compound  case  functional  remark  nuclear quadrupole coupling constant C_Q of ¹⁷O [MHz]  η (EFG)
a-InGaZnO4 obtained at a quenching rate of 270 K ps⁻¹  O atom (bonded to 4 In; 3.45 Å from the defect) at an O vacancy holding one H (charge +1; as H on metal; the missing O was bonded to 2 In and 2 Zn; nearest metals Zn at 2.0 Å, Zn at 2.0 Å, In at 2.1 Å, Zn at 3.2 Å and Ga at 3.3 Å)  r²SCAN  such values missed their lab check; a learned potential made the glass; includes a lasting rearrangement of the glass  2.16  0.29